Computed values

pyrite-type lithium superoxide
functional: r2SCAN meta-GGA
formation energy: -0.84 eV per atom

SrCa$_{3}$Pt$_{2}$Pd (R3m, no. 160)
functional: r²SCAN+SOC
formation energy: -0.77 eV per atom

Bi3SbP4S4 (P1)
functional: r²SCAN+D3(BJ)
formation energy: -0.12 eV per atom

NiC$_{2}$N$_{2}$S$_{2}$ (C2/m, no. 12)
functional: DFT-LDA
formation energy: 0.14 eV per atom
measured: formation enthalpy = 22.8 kcal/mol (298 K)

NbMoO$_{5}$ (P4/nmm, no. 129)
functional: DFT-LDA
remark: doubtful: it includes the strain energy of another functional's geometry
formation energy: -2.60 eV per atom

YCuSb$_{2}$ (P4/nmm, no. 129)
functional: DFT (PBEsol)
formation energy: -0.68 eV per atom

Hf$_{2}$RuAu$_{6}$ (C2/m, no. 12)
functional: BLYP
remark: doubtful: it includes the strain energy of another functional's geometry
formation energy: -0.33 eV per atom

ZnGeS3 (R-3)
functional: PBEsol+D3
remark: doubtful: it includes the strain energy of another functional's geometry
formation energy: -0.59 eV per atom

Sr$_{2}$Al$_{2}$O$_{5}$ (Ima2, no. 46)
functional: DFT-LDA
remark: doubtful: it includes the strain energy of another functional's geometry
formation energy: -3.42 eV per atom

Sc5GaN6 (C2/m)
functional: MACE-MPA-0 (machine-learned potential)
formation energy: -1.61 eV per atom

Hf5Fe4Cu (P4/mmm)
functional: PET-OMat-S (machine-learned potential)
formation energy: -0.29 eV per atom

Sn$_{2}$La$_{3}$BiPb$_{2}$O$_{12}$ (R3, no. 146)
functional: WC
remark: doubtful: it includes the strain energy of another functional's geometry
formation energy: -2.16 eV per atom

Cs$_{2}$LiAgBrCl$_{3}$ (Pmm2, no. 25)
functional: r2SCAN meta-GGA
formation energy: -1.77 eV per atom

MgHfPt2Sb2 (I-42d)
functional: LAK
remark: doubtful: it includes the strain energy of another functional's geometry
formation energy: -0.94 eV per atom

TiNbAl (P6$_{3}$/mmc, no. 194)
functional: r²SCAN+rVV10
remark: doubtful: it includes the strain energy of another functional's geometry
formation energy: -0.38 eV per atom

gamma-indium(II) selenide, two-dimensional (2D) nanosheet, 1-layer
functional: rev-vdW-DF2
formation energy: -0.43 eV per atom

TaTi$_{2}$Fe$_{3}$As$_{3}$ (Amm2, no. 38)
functional: DFT-LDA
remark: doubtful: it includes the strain energy of another functional's geometry
formation energy: -0.72 eV per atom

TaRuSi (Pnma, no. 62)
functional: PET-MAD-S 1.6 (machine-learned potential)
formation energy: -0.71 eV per atom

BaSrZnSeO$_{6}$ (F$\bar{4}$3m, no. 216)
functional: LAK
remark: doubtful: it includes the strain energy of another functional's geometry
formation energy: -2.01 eV per atom

V2Zn3HgGa2 (Fmmm)
functional: DFT-LDA
formation energy: -0.13 eV per atom

NbRu2RhAl2 (P4mm)
functional: r2SCAN meta-GGA
formation energy: -0.73 eV per atom

Rb2SSe2 (Cmc21)
functional: r2SCAN meta-GGA
formation energy: -0.94 eV per atom

α-TiPt
functional: r²SCAN+SOC
remark: doubtful: it includes the strain energy of another functional's geometry
formation energy: -1.00 eV per atom

SrAu$_{2}$ZnGa (I$\bar{4}$m2, no. 119)
functional: r²SCAN+D4
formation energy: -0.57 eV per atom